{"formula": "InGaZnO4 (amorphous, low density, 4.75 g/cm³)", "case": "O atom (bonded to 1 In, 1 Ga and 2 Zn; 3.76 Å from the defect) at interstitial H (charge -1; as H on metal; nearest metals Ga at 1.6 Å, Ga at 3.3 Å, Zn at 3.5 Å, Zn at 3.5 Å and Ga at 3.6 Å)", "xc": "r2SCAN meta-GGA", "remark": "not checked against measurements; a learned potential made the glass; usually not the lowest form at this charge; includes a lasting rearrangement of the glass; without the cell's charged background, about 0.2 eV higher per unit of positive charge; with the core hole its sign may differ", "O 1s XPS binding energy shift (initial-state approximation) referenced to the mean of all O sites in the defect-free film [eV]": 0.37, "initial-state contribution to the O 1s binding energy shift, referenced to the same atom with no defect present [eV]": -0.12}
{"formula": "the gas-phase dissociative electron attachment e⁻ + SiPh(OMe)3 → Si(OMe)3⁻ + Ph", "xc": "B2GP-PLYP-D3(BJ)//ωB97X-D3(BJ)", "remark": "not checked against measurements", "reaction threshold energy from thermochemistry at 0 K [eV]": 3.32}
{"formula": "pristine (100) surface of TiN", "case": "reaction Mo(MeCp)(CO)2(NO) → Mo(MeCp)(CO)(NO)* + CO* (Mo(MeCp)(CO)2(NO) = dicarbonyl(methylcyclopentadienyl)(nitrosyl)molybdenum), 1.16 nm² cell, gas at 10 Pa", "xc": "transition-state theory on r²SCAN+rVV10", "remark": "this method missed its lab check on sticking probabilities; the product can fall back, so it assumes a further step that takes 1 s; with estimated vibrations", "common logarithm of the net per-site reaction rate in s⁻¹ at 150 °C, competition from other reactions ignored": -11.6, "common logarithm of the net per-site reaction rate in s⁻¹ at 250 °C, competition from other reactions ignored": -9.3, "common logarithm of the net per-site reaction rate in s⁻¹ at 350 °C, competition from other reactions ignored": -7.8, "common logarithm of the net per-site reaction rate in s⁻¹ at 450 °C, competition from other reactions ignored": -6.6}
{"formula": "gaseous Ru(EtCp)Me(CO)", "case": "name: carbonyl(ethylcyclopentadienyl)(methyl)ruthenium", "xc": "ωB97M-V//ωB97X-D3(BJ)", "remark": "not checked against measurements", "first vertical ionization energy [eV]": 7.49, "AIE [eV]": 7.06, "electron affinity (vertical) [eV]": 0.80, "EA_adiab [eV]": 1.27, "first VDE of the corresponding monoanion [eV]": 1.64}
{"formula": "bare Ru(0001)", "case": "C atom (in C6H14NSi; bonded to 3 H and C; one of 4 alike) of reacted SiH3(NiPr2) (split into C6H14NSi (on Ru) and 3 × H (on Ru)), coverage 0.99 per nm²", "xc": "r²SCAN ΔSCF on r²SCAN+rVV10 geometries", "remark": "not checked against measurements; other products may be lower; the hole is probably overscreened in this small cell; a charge-transfer final state, so the main line may lie higher", "C 1s core-level shift (CLS) referenced to C with 3 H and one C as neighbors in the free SiH3(NiPr2) molecule, with the surface's pre-adsorption work function added [eV]": -0.58, "core-hole relaxation part of the work-function-corrected ΔEB(C 1s) w.r.t. C attached to 3 H and C in gas-phase SiH3(NiPr2) (adsorbate-free surface's φ added) [eV]": -1.50}
{"formula": "silicon-I", "case": "B–In defect pair (B_Si–In_Si), charge -1, spin 1/2, about C3v symmetry, nucleus: Si with 4 Si at 2.36 Å, 5.69 Å from the atom with the most spin, mean of 3 alike", "xc": "HSE06 hybrid DFT", "remark": "the isotropic part lacks core polarization", "Fermi-contact hyperfine coupling a for silicon-29 [MHz]": -6.45, "silicon-29 dipolar hyperfine coupling constant (A∥ − A_iso)/2 [MHz]": -1.80}
{"formula": "Al (aluminum)", "sg": "Fm-3m, no. 225", "case": "Ge substituting for Al at an intrinsic stacking fault (ISF) on (111)", "xc": "r²SCAN (VASP)", "remark": "this method missed its lab check", "Δγ per 1% of sites (dilute random solution estimate) [mJ/m²]": -4.2}
{"formula": "α-quartz silica", "case": "F–Ge defect pair (F_O–Ge_Si), charge 0, spin 1/2, about C1 symmetry, nucleus: O with 1 Si at 1.60 Å and 1 Ge at 1.75 Å, 1.75 Å from the atom with the most spin", "xc": "r²SCAN on HSE06 geometries", "¹⁷O quadrupolar coupling constant CQ [MHz]": -5.95, "net unpaired spin inside the atomic Voronoi polyhedron [electrons]": 0.105}
{"formula": "amorphous In-Ga-Zn oxide (In:Ga:Zn = 1:3:6)", "case": "O atom (neighbours Zn at 1.90 Å (which has 4 O), Zn at 1.92 Å (4 O), Zn at 1.92 Å (3 O), Zn at 2.08 Å (3 O); 2.48 Å from the defect) with the most spin in its sphere at an O vacancy holding two H (charge +1; as two H on metals; the missing O was bonded to 4 Zn; nearest metals Zn at 1.8 Å, Zn at 2.1 Å, Zn at 2.5 Å, Zn at 2.8 Å and Ga at 3.4 Å)", "xc": "r2SCAN meta-GGA", "remark": "a learned potential made the glass; the structure isn't a minimum in HSE06; this form is never the stable one in HSE06", "contact hyperfine parameter for O-17 [MHz]": -23.0, "smallest-magnitude principal component of the oxygen-17 hyperfine interaction [MHz]": 12.0, "¹⁷O hyperfine tensor eigenvalue of second-largest magnitude [MHz]": 13.0, "¹⁷O HFC tensor principal value of greatest magnitude [MHz]": -94.0}
{"formula": "the gas-phase reaction IrCp(CO)(OH2) → IrCp(CO) + H2O", "xc": "a collision-limit estimate on PBE0-D3(BJ)", "remark": "not checked against measurements; a ground state's spin is unsure", "upper bound on log10(k∞/s⁻¹) at 200 °C": 9.7, "upper bound on log10(k∞/s⁻¹) at 300 °C": 11.0, "upper bound on log10(k∞/s⁻¹) at 400 °C": 12.0}
{"formula": "SiH2(NHtBu)2 adsorbed on bare monoclinic ZrO2(-111)", "case": "coverage 0.75 per nm², intact", "xc": "RPBE-D3//r²SCAN+rVV10", "remark": "not checked against measurements", "adsorption energy (negative if bound) [eV]": -1.95}
{"formula": "unimolecular decomposition of CBrI2(g) to CBrI(g) and I(g)", "xc": "PBE0-D3(BJ)//ωB97X-D3(BJ)", "remark": "not checked against measurements", "dissociation energy at 0 K [eV]": 2.03}